According to TASK, an O vacancy near the interface of amorphous La2O3 on amorphous SiO2 (4.6 Å into the amorphous SiO2 from interface 2, at a site bonded to 2 Si) (remark: one site in one model; the same calculation in HSE06 missed its lab check) has a thermodynamic transition level ε(0/-2) relative to the valence band maximum of amorphous La$_2$O$_3$ of 4.36 eV. At the r²SCAN level, H_i near the a-La$_2$O$_3$/a-HfO$_2$ interface (a-La$_2$O$_3$ side, 5.3 Å from interface 2, nearest neighbors 1 La and 1 O (q = +1), 3 La (q = -1)) (remark: one site in one model; includes a wider rearrangement of the stack; the same calculation in HSE06 missed its lab check) shows a thermodynamic transition level ε(+1/-1) relative to the valence band maximum of amorphous La$_2$O$_3$ of 2.24 eV.